1. Cu3Si (space group P63/mmc): PBEsol energy of formation -0.11 eV per atom [measured: Cu3Si (phase not stated): formation enthalpy -13.6 kJ/mol]